At the DFT-r2SCAN level, the (100) surface of Ga2AsSb (Pmn21) (10.4 Å film) shows an EA of 4.0 eV.
According to SCAN+rVV10, a sulfur atom occupying a tellurium lattice site in CdI2-type HfTe2 (substituted fraction x = 1/18) has a substitution energy of -1.4 eV.
According to optPBE-vdW, a (110) slab of orthorhombic Sr2MgBi2 intermetallic (Cmc2_1) (18.8 Å thick film) has a VBM depth below vacuum of 3.3 eV.
At the r2SCAN+SOC level, tetragonal TaNb2W3 intermetallic (P4/mmm) shows a ΔEf of 0.0 eV atom⁻¹.
According to Stillinger-Weber (force field), tetragonal Zn2STe (I-42d) has a bulk elastic modulus of 91 GPa.
At the DFT-PBEsol level, an oxygen atom occupying a nitrogen lattice site (next to 6 Mo) in monoclinic Ti2Mo6CN3 (C2) (substituted fraction x = 1/9) shows a substitution energy of -0.7 eV.
At the DFT-r2SCAN level, Sc2Pt10SiGe (I4/mmm) shows an average volume per atom of 16 Å3/atom.
According to PET-OMat-S (machine-learned potential), rhombohedral Pb2CGe (R3m) has a ΔEf of 1.0 eV atom⁻¹.
At the DFT-PBEsol level, Heusler-type Mn3Si(110) (7.9 Å thick film) shows an E_surf of 3.0 J/m².
According to DFT-HSE06, Sn substituting for Al in BeAl2SiN4 (I-42m) (1 in 16) has a computed widest gap in the density of states around EF of 4.585 eV and a computed E_LUMO − E_HOMO of 0.000 eV.
According to DFT-PBEsol, a (11-20) slab of rhombohedral BaSrZnAl intermetallic (R3m) (8.9 Å thick film) has an electron work function of 2.9 eV.
According to DFT-PBEsol, a freestanding sheet of monoclinic PdTeO3 (P2_1/m) (layer number N = 1) has a computed direct band gap of 1.271 eV.
At the vdW-DF2 level, a neutral O interstitial in La6RhZn2 (P-62m) (27-atom cell, from the pure elements) (remark: doubtful: it includes the strain energy of another functional's geometry) shows a ΔEf of -5.0 eV.
At the DFT (LDA) level, a (110) slab of monoclinic Fe2Ir intermetallic (C2/m) (10.5 Å thick film) (remark: doubtful: it includes the strain energy of another functional's geometry) shows an E_surf of 3.8 J/m².
According to AM05, tetragonal Mg7Sc intermetallic (I4/mmm) has a density of electronic states g(E) within roughly 0.4 eV on either side of the Fermi level of 0.559 states/eV per atom.
According to GAM, a neutral vacancy on the bismuth sublattice (6-fold site) in rhombohedral bismuth arsenide (Bi4As3) (R-3m) (simulation box of 28 atoms) has a density of electronic states g(E) within roughly 0.4 eV on either side of the Fermi level of 0.509 states/eV per atom.
At the DFT-PBEsol level, a neutral Te vacancy (next to 1 V and 2 Zr) in a sheet of Zr2VTe6 (27-atom cell) shows an electron work function of 4.8 eV.
At the r2SCAN+D3(BJ) level, trigonal BaGaGeH(11-20) (P3m1) (6.5 Å thick film) shows an E_surf of 0.9 J/m².
According to MACE-MPA-0 (machine-learned potential), tetragonal Pt5NiCu4 intermetallic (P4/mmm) (remark: without LO-TO splitting) has a highest Γ-point phonon frequency of 224 cm^-1.
According to DFT-r2SCAN, a gold atom occupying a platinum lattice site in tetragonal Pt2Cu3 intermetallic (P4_2/m) (substituted fraction x = 1/12) has a substitution energy of 0.2 eV.
According to HISS, a (101) slab of tetragonal Sc3Ru2Au intermetallic (P4/mmm) (12.3 Å thick film) has an electron work function of 3.3 eV.
According to WC, a neutral gallium-on-arsenic antisite defect (site 3 of 3) in tetragonal Ga6PAs5 (P-4m2) (simulation box of 24 atoms) (remark: doubtful) has a computed widest gap in the density of states around EF of 0.323 eV.
At the DFT-HSE06 level, orthorhombic Mn2IrRh2PtAlGa (I2_12_12_1) shows a net spin moment of 1.2 μB/atom.
According to DFT-r2SCAN, a (10-10) slab of hexagonal Sc3PtGa5 intermetallic (P-62m) (11.4 Å thick film) has a computed energy gap of 0.0 eV.